{"compound": "Cs2MgSnTe4 (cesium magnesium tin telluride)", "space_group": "I-42m, tetragonal", "method": "TASK", "CBM effective mass [m₀]": 0.72}
{"compound": "Hf3ZrN4 (hafnium zirconium nitride)", "space_group": "P-6m2, hexagonal", "system": "substitutional sulfur on the nitrogen site (next to 6 Hf), 1-in-16 replacement", "method": "r2SCAN meta-GGA", "average DOS within approximately ±0.4 eV of the Fermi level [states/eV per atom]": 0.250}
{"compound": "Ag-Cu compound AgCu", "space_group": "R-3m, rhombohedral", "system": "(11-20) slab, slab thickness = 6.9 Å", "method": "vdW-DF-cx", "workfunction [eV]": 4.1}
{"compound": "Al2BP3", "space_group": "Imm2", "system": "(100) surface, 7.2 Å film", "method": "HSE06 hybrid DFT", "theoretical E_g [eV]": 1.6}